r2SCAN gives Sc5Pd2Al4 (Pbam) a calculated bandgap of 0.00 eV. HSE06 predicts that CsGdSeS (No. 186) has a calculated bandgap of 2.80 eV. r²SCAN+U predicts that Na2NpO4 (Pbam) has a calculated bandgap of 2.06 eV. Experiment gives Sb2S3 (Pnma) a band gap of 1.7 eV (orthorhombic, 300 K). GW (G0W0@r²SCAN) gives orthorhombic diantimony trisulfide a calculated bandgap of 1.92 eV. r²SCAN+U predicts that Na₃Cr(BO₃)(PO₄) (No. 11) has a calculated bandgap of 3.58 eV. HSE06 predicts that Np₆PuO₁₂ (No. 148) has a calculated bandgap of 0.80 eV. r2SCAN gives Mg2PdF8 (C2/m) a calculated bandgap of 2.39 eV. HSE06 gives YTa₃N₆ (No. 11) a calculated bandgap of 1.30 eV. HSE06 predicts that KGaCr2O8 (P-3) has a calculated bandgap of 3.89 eV. HSE06 predicts that Cu₂MnS₃ (No. 36) has a calculated bandgap of 0.00 eV. HSE06 predicts that ScTaPd₂Sn₂ (No. 31) has a calculated bandgap of 0.60 eV. HSE06 predicts that AuZnBi (No. 63) has a calculated bandgap of 0.00 eV. HSE06 gives Na₂NbSe₃ (No. 2) a calculated bandgap of 1.23 eV. HSE06 predicts that Na₂SrBr₂Cl₂ (No. 12) has a calculated bandgap of 5.37 eV. HSE06 predicts that Sr₆MgRu₂O₁₂ (No. 12) has a calculated bandgap of 2.60 eV. HSE06 predicts that Na₃CoCr₃O₈ (No. 166) has a calculated bandgap of 2.12 eV. HSE06 gives Pd(PO₄)(OH) (No. 2) a calculated bandgap of 2.43 eV. r2SCAN predicts that LaMoBO₆ (No. 14) has a calculated bandgap of 4.04 eV. r²SCAN+U predicts that NpTaO₄ (No. 13) has a calculated bandgap of 1.63 eV. HSE06 predicts that CsNa2Pu2Br7 (I4/mmm) has a calculated bandgap of 1.01 eV. HSE06 gives MgHf₃Zr₄N₈ (No. 166) a calculated bandgap of 0.00 eV. r²SCAN+rVV10 gives C₂₀H₁₂Cl₄N₂ (No. 14) a calculated bandgap of 2.14 eV. r2SCAN gives Ca₂ZnBiN (No. 123) a calculated bandgap of 0.00 eV. HSE06 predicts that C₁₄H₈N₂O₆U (No. 2) has a calculated bandgap of 2.67 eV. HSE06 gives HfRh₄ (No. 87) a calculated bandgap of 0.00 eV. HSE06 predicts that Sn2TeSe3 (Pm) has a calculated bandgap of 0.39 eV. r2SCAN gives LaGd(PO₄)₂ (No. 119) a calculated bandgap of 4.62 eV. HSE06 predicts that Hg₂GeSiAs₄ (No. 82) has a calculated bandgap of 0.10 eV. GW (G0W0@r²SCAN) gives beta-dizirconium oxide phosphate a calculated bandgap of 7.12 eV. HSE06 predicts that C2PN3Cl4 (Cmcm) has a calculated bandgap of 4.79 eV. HSE06 gives Rb₂LaPrO₄ (No. 10) (remark: 4f levels left out) a calculated bandgap of 4.69 eV. HSE06 predicts that Ca3P2 (P-3m1) has a calculated bandgap of 1.95 eV.